{"formula": "β-Si3N4(0001) functionalized with NH2 at 6.0/nm² and NH at 6.0/nm²", "case": "band of the N-H stretch of weakly hydrogen-bonded NH bonded to two Si (2 modes per cell) at the reacting site before the step N-H* + B2H6 → N-B2H5* + H2, 1.5 nm² surface cell", "xc": "rev-vdW-DF2", "remark": "not checked against measurements", "IR intensity per cell with the field normal to the surface [km/mol]": 25}
{"formula": "initially unpassivated GaAs(110) with fluorine adsorbed to an areal density of 3.0 atoms/nm²", "case": "1.35 nm² supercell", "xc": "r2SCAN+rVV10", "remark": "a rebuilt layer, which a real surface needn't reach", "mean Bader charge per added fluorine atom bonded to 1 Ga [e]": -0.73, "mean F-Ga bond length for added F bonded to 1 Ga [Å]": 1.754}
{"formula": "amorphous indium gallium oxide with an atomic In:Ga ratio of 1:5", "case": "Ga atom (bonded to 4 O at 1.82 to 1.90 Å), pristine, quenched model 3", "xc": "r2SCAN with semicore states", "remark": "such values missed their lab check; a learned potential made the glass", "⁷¹Ga C_Q [MHz]": 11.9}
{"formula": "HfSiO4 with an amorphous structure", "case": "reaction Hf-O + H2S → Hf-SH + H-O of one molecule with one Hf-O bond, at one representative 2.07 Å Hf–O bond, attacked Hf coordinated by 6 O, leaving O by 1 Si and 2 Hf at 100° and 141° to that bond", "xc": "r2SCAN+rVV10", "remark": "a learned potential made the glass; the attacked bond doesn't fully break", "zero-point energy (ZPE) contribution to the transition state energy, referenced to the isolated molecule and the empty glass [eV]": 0.04}